Calculations on Ta substituting for Mo in WMoO6 in P4mm (1 in 4) with r2SCAN yield a theoretical widest gap near the Fermi level of 0.895 eV and a theoretical gap between filled and empty levels of 0.000 eV. Calculations on the neutral V_{Ga} defect in gallium mononitride (36-atom host supercell) with HSE06@PBE yield a theoretical widest gap near the Fermi level of 1.082 eV, a theoretical gap between filled and empty levels of 0.426 eV, a net spin moment of the cell of 3 μB and a largest spin moment on one atom of 0.236 μB. In the lab, undoped GaN (wurtzite, P63mc) shows a band gap of 3.42 eV (300 K).